{"formula": "MnCoRh₂Al₄", "sg": "I4mm", "xc": "r²SCAN", "remark": "doubtful: it includes the strain energy of another functional's geometry", "energy of mixing from MnCo3Al4 and MnRh3Al4 in the P4/mmm structure [meV/atom]": 11.50}